First-principles data

Compound, Space group, Case, Theory, Remark, Result, experiment
2H-MoTe2, P63/mmc, "La substituting for Mo, 1 in 8", HSE06, "doubtful: a hybrid seldom loses a moment, so this one has probably kept a false state from its start", calculated widest gap near the Fermi level 0.415 eV; calculated gap between filled and empty levels 0.000 eV; net spin moment of the cell 0.000 μB; largest spin moment on one atom 0.000 μB, "undoped MoTe2 (2H, P63/mmc): band gap = 1.0 eV (indirect, bulk)"
SrZnGa, P63/mmc, "(11-20) surface, 9.1 Å film", PET-OMat-S (machine-learned potential), -, surface energy 0.80 J/m², -
PtRb₂Te₂, "Immm, No. 71", "(100) facet, film 10.0 angstroms in thickness", r²SCAN, -, surface energy 0.70 J/m², -
VInCsCl₆, "P312, No. 149", "neutral chlorine vacancy, 27-atom host supercell", r²SCAN, not the ground state, mean outward shift of the defect site's first shell of neighbours -0.170 Å; largest shift of a host atom 0.764 Å, -
ordered PbSn₂S₁.₅Se₁.₅, "P-3m1, No. 164", "(10-10) facet, film 10.8 angstroms in thickness", HSE06, -, calculated smallest direct gap 0.740 eV, -
KCaBr3, R-3, "(11-20) surface, 7.6 Å film", HSE12, doubtful: it includes the strain energy of another functional's geometry, surface energy 0.18 J/m², -
Ba3MoO6, C2/m, "(010) surface, 6.0 Å film", r²SCAN, -, electron affinity 1.41 eV, -
Mg3VRh4, R-3m, "(10-10) surface, 5.0 Å film", rev-vdW-DF2, doubtful: it includes the strain energy of another functional's geometry, surface energy 1.99 J/m², -
RaWF6, R-3m, -, HSE06, -, calculated band gap 1.57 eV, -
triiron tetraoxide, "I4₁/amd, No. 141", -, r²SCAN, -, lattice constant a 5.976 Å; lattice constant c 8.450 Å, -
Sb₃AsS₆, "Pmc2₁, No. 26", "isolated sheet, 1L", rVV10, -, mean distance to the nearest neighbour 2.505 Å; height between the outermost atoms 5.632 Å; lattice constant a 3.833 Å; lattice constant b 9.857 Å, -
GaZnPdCa, "R3m, No. 160", -, SevenNet-0 (machine-learned potential), without LO-TO splitting, highest zone-center phonon 199 cm⁻¹, -
TaHf₃Sc₄N₈, "R-3m, No. 166", "phosphorus-on-nitrogen substitution (next to 3 Hf and 3 Sc), sublattice concentration 1/16", r²SCAN, doubtful, substitution energy 3.88 eV, -
GaAl3As3Sb, P3m1, -, MACE-MPA-0 (machine-learned potential), without LO-TO splitting, highest zone-center phonon 351 cm⁻¹, -
Zn₉Ca₂Sr, "C2/m, No. 12", "tantalum-on-calcium substitution, sublattice concentration 1/6", r²SCAN+D3(BJ)-ATM, -, density of states within about 0.4 eV of the Fermi level 0.434 states/eV per atom, -
Al₄PN₃, "Pm-3m, No. 221", -, r²SCAN, -, volume 10.3 Å³ per atom, -